HgZr(AsO4)2 (space group C2/m) was studied in DFT-r2SCAN, where its bulk modulus equals 40 GPa.
YLiSe2 (space group #156) was studied in r2SCAN+rVV10, where its bulk modulus equals 42 GPa.